DFT results

* RbGeO₆I (P312), neutral interstitial Ar, supercell size: 27 atoms: HISS+SOC theoretical widest band gap in the vicinity of the Fermi level 5.711 eV, theoretical energy gap between occupied and unoccupied states 5.711 eV
* CaAlAsO (P6₃mc): SevenNet-l3i5 (machine-learned potential) E_form -1.79 eV atom⁻¹
* (11-20) YNi₂In surface (R-3m), 4.4-Å-thick slab: DFT (r2SCAN) surface energy 1.24 J m⁻²
* Hf3TiN4 (Cmmm), neutral N vacancy (next to 4 Hf and 2 Ti), 32-atom cell: DFT (r2SCAN) electronic density of states near the Fermi level (within about 0.4 eV) 0.360 states/eV per atom
* (101) Nb₅Mo₄Ru surface (P4/mmm), 12.5-Å-thick slab: HISS (remark: doubtful: it includes the strain energy of another functional's geometry) surface energy 3.41 J m⁻²
* In₂GaP₂As (Cm): B3PW91 theoretical widest band gap in the vicinity of the Fermi level 1.578 eV, theoretical energy gap between occupied and unoccupied states 1.578 eV
* Ca₂IrRhZn₄ (Amm2): DFT (r2SCAN) E_form -0.41 eV atom⁻¹
* GaSF (Pnnm), two-dimensional structure, 2-layer stack: HISS electron affinity (EA) 4.38 eV
* Sn₄Si₄CGe₇ (Pm), neutral Sn vacancy (site 2 of 4), 32-atom simulation cell, with respect to the elemental phases: rMS-RPBEl (remark: doubtful: it includes the strain energy of another functional's geometry) ΔE_f 1.90 eV
* (110) WIr₂Al surface (P4/mmm), 10.0-Å-thick slab: r2SCAN+SOC theoretical VBM–CBM gap 0.00 eV
* Fr2AlSb2 (C2/c), Cd substituting for Al, 1 in 6: mBEEF (remark: doubtful: it includes the strain energy of another functional's geometry) substitution energy 0.85 eV
* Sc3Zn4Al2 (C2/m), (110) surface, 7.7 Å film: hybrid DFT (HSE06) electronic density of states near the Fermi level (within about 0.2 eV) 0.560 states/eV per atom